MACE-MPA-0 (machine-learned potential) run on CaCd3O4 in #221 finished: enthalpy of formation = -1.65 eV per atom
r²SCAN-L run on CuFeSb in #129 (remark: doubtful: it includes the strain energy of another functional's geometry) finished: enthalpy of formation = 0.03 eV per atom
r²SCAN+rVV10+SOC run on Pb4HgSe3Te2 in #160 (remark: doubtful: it includes the strain energy of another functional's geometry) finished: enthalpy of formation = -0.39 eV per atom
r²SCAN+rVV10 run on InAlTe2 in #8 finished: enthalpy of formation = -0.43 eV per atom
PBEsol run on TiCd2Sn in #123 finished: enthalpy of formation = -0.12 eV per atom
r²SCAN+D4+SOC run on GaAlSb2 in Pmn21 (remark: doubtful: it includes the strain energy of another functional's geometry) finished: enthalpy of formation = -0.21 eV per atom
optB88-vdW run on CaAg2Ga3 in #191 (remark: doubtful: it includes the strain energy of another functional's geometry) finished: enthalpy of formation = -0.23 eV per atom
PET-MAD-S 1.6 (machine-learned potential) run on V2Rh3Ir3 in #187 finished: enthalpy of formation = -0.51 eV per atom
r2SCAN run on Sr2AsI in #166 finished: enthalpy of formation = -1.77 eV per atom
PBEsol run on sodium lanthanum sulfide in #166 finished: enthalpy of formation = -1.87 eV per atom
HSE06 run on Hf5Ni in #123 finished: enthalpy of formation = -0.07 eV per atom
PBEsol run on MgCuInTe3 in #8 finished: enthalpy of formation = -0.40 eV per atom
MS1 run on Al5InAs6 in #162 finished: enthalpy of formation = -0.21 eV per atom
LDA run on GaAl5N6 in #157 (remark: doubtful: it includes the strain energy of another functional's geometry) finished: enthalpy of formation = -1.53 eV per atom
mBEEF run on Ba2SrAu3O6 in #12 finished: enthalpy of formation = -1.64 eV per atom
PBEsol run on In2Al3As5 in #166 finished: enthalpy of formation = -0.16 eV per atom
vdW-DF2 run on CuY2ScN in #123 finished: enthalpy of formation = -0.82 eV per atom
MACE-MPA-0 (machine-learned potential) run on Tl2O6BrCl in #160 (remark: doubtful: it relaxed to a cell whose proportions differ from the given one's by over 8%) finished: enthalpy of formation = -0.46 eV per atom
r²SCAN+D3(BJ) run on Hg2OTe in #122 finished: enthalpy of formation = -0.16 eV per atom
WC run on calcium hafnate in #161 finished: enthalpy of formation = -3.65 eV per atom; vs observed: CaHfO3 (Pnma): formation enthalpy = -425.1 kcal/mol (298 K)
HSE06 run on HfZrC in Pmn21 finished: enthalpy of formation = -0.70 eV per atom
SCAN run on YTi2Ga4 in #139 (remark: doubtful: it includes the strain energy of another functional's geometry) finished: enthalpy of formation = -0.66 eV per atom
r2SCAN run on SrH2SnO2BrCl in #8 finished: enthalpy of formation = -1.74 eV per atom
AM05 run on Cs2CdGeS4 in #82 finished: enthalpy of formation = -0.90 eV per atom
TPSS run on TaNbNi2 in #123 finished: enthalpy of formation = -0.15 eV per atom
OFR2 run on InCu2Sb in #47 finished: enthalpy of formation = 0.19 eV per atom
PET-OMAD-S (machine-learned potential) run on Sr2AuAg in #123 finished: enthalpy of formation = -0.45 eV per atom
MACE-MPA-0 (machine-learned potential) run on V4FeCo5Al2 in #139 (remark: doubtful: it relaxed to a cell whose proportions differ from the given one's by over 8%) finished: enthalpy of formation = -0.28 eV per atom
SevenNet-l3i5 (machine-learned potential) run on chalcopyrite zinc silicon arsenide finished: enthalpy of formation = -0.20 eV per atom; vs observed: formation enthalpy = -92.9 kJ/mol
mBEEF run on BaPtSn3 in #107 finished: enthalpy of formation = -0.78 eV per atom
SevenNet-0 (machine-learned potential) run on Lu2Te3 in P21/m finished: enthalpy of formation = -1.35 eV per atom
PBEsol run on ScPt2Sn in I4/mmm finished: enthalpy of formation = -0.91 eV per atom